* Zr3CN2 (P-6m2), Cl incorporated on the C sublattice, 1 in 6: r²SCAN mean density of states in a window of roughly ±0.4 eV centred on EF 0.255 states/eV per atom
* Ta5AlSi2 (I4/mcm): PBEsol mean density of states in a window of roughly ±0.4 eV centred on EF 0.282 states/eV per atom, Voigt–Reuss–Hill shear modulus 140.3 GPa, VRH Young's modulus 345.7 GPa, elastic stiffness constant C11 420.5 GPa, elastic stiffness constant C12 103.7 GPa, elastic stiffness constant C13 127.2 GPa
* La6PtZn5 (C2/m), neutral Zn vacancy (next to 8 La, 2 Pt and 4 Zn), 36-atom cell: SOGGA11 mean density of states in a window of roughly ±0.4 eV centred on EF 0.914 states/eV per atom
* Ge3Si7C2 (P3m1), Sb incorporated on the Ge sublattice (next to 1 Ge and 3 Si), 1 in 12: vdW-DF3-opt1 mean density of states in a window of roughly ±0.4 eV centred on EF 0.142 states/eV per atom